At the rev-vdW-DF2 level, RhO(hfac)* → RhO* + hfac* on the Rh(111) surface (hfac: hexafluoroacetylacetonate) shows a breaking Rh-O bond distance at the TS of 2.41 Å, a transition-state imaginary-mode wavenumber with immobile slab atoms, sign dropped of 44 1/cm, a q_ads(TS), net Bader charge of -1.38 e and a ZPVE correction to the forward barrier height of -0.05 eV.